DFT results

Within r²SCAN+D3(BJ), C6H12As2O8 [P-1] is found to have a cell volume per atom of 11 Å3/atom.
Within r²SCAN, ordered Zn0.5Cd0.5S0.25Se0.75 [P-42_1m, tetragonal] is found to have a cell volume per atom of 25 Å3/atom.
Within r²SCAN, In6GaAs6Sb [R3m, rhombohedral] (+3.6% isotropic strain within the (0001) plane) is found to have a cell volume per atom of 30 Å3/atom.
Within MS-PBEl, NbB2 [P63/mmc] is found to have a cell volume per atom of 10 Å3/atom.